At the DFT-HSE06 level, a Hf–H defect pair (Hf_Al–Hᵢ) in wurtzite aluminium nitride (charge +1, spin 1/2, about Cs symmetry, nucleus: N with 3 Al at 1.90 to 1.92 Å and 1 Hf at 2.06 Å, 2.19 Å from the atom with the most spin) (remark: this charge is never the stable one) shows a PAW-sphere p spin population of the atom of 0.037 electrons.
According to DFT-HSE06, a Hf–vacancy defect pair (Hf_Ga–V_Ga) in beta-gallium sesquioxide (charge 0, spin 1, on the Ga site with 4 O at a mean 1.84 Å and the Ga site with 4 O at a mean 1.84 Å, about C2h symmetry, nucleus: O with 2 Ga at 1.98 to 1.99 Å, with the most spin, mean of 2 alike) has a PAW-sphere p spin population of the atom of 0.736 electrons.